Fr2RbYF6 (Fm-3m) by r²SCAN => calculated smallest direct gap 6.91 eV, calculated band gap including spin-orbit coupling 6.87 eV, calculated minimum vertical band gap in the presence of SOC 6.87 eV
C12H12CdI2N2 (C2/c) by r²SCAN+rVV10 => calculated smallest direct gap 2.40 eV, calculated band gap including spin-orbit coupling 2.40 eV
AgIn2AsS2 (I-4m2) by HSE06 => calculated smallest direct gap 0.80 eV, calculated band gap including spin-orbit coupling 0.77 eV, calculated minimum vertical band gap in the presence of SOC 0.77 eV
CsRbMoSeS2 (C2/m) by HSE06 => calculated smallest direct gap 1.32 eV
Sr4Ta2O9 (P2_1/c) by r²SCAN => calculated smallest direct gap 4.24 eV, calculated band gap including spin-orbit coupling 4.19 eV [experimental value: Sr4Ta2O9 (cubic): band gap 4.81 eV (powder)]
Li4Ti3S8 (R-3m) by r²SCAN => calculated smallest direct gap 0.46 eV
Rb2NaHgF6 (I4/m) by HSE06 => calculated smallest direct gap 1.49 eV, calculated band gap including spin-orbit coupling 1.43 eV
Tl3CeBi2S6 (C2/m) by r²SCAN+rVV10 => calculated smallest direct gap 0.26 eV, calculated band gap including spin-orbit coupling 0.00 eV